{"compound": "bare TiN(100) surface", "system": "inhibitor layer of acetic acid (bound by AcOH → C2H3O2* + ½ H2), 1.78 nm² cell, 0.6 molecules per nm²", "method": "r2SCAN+rVV10", "⟨d(O–Ti)⟩ for bonds to the surface [Å]": 2.09, "mean Bader (QTAIM) charge of a molecule's largest adsorbed fragment [e]": -0.75, "Δμz of the cell relative to the uninhibited surface, with z along the outward normal and positive meaning positive end outward [e Å]": -0.04}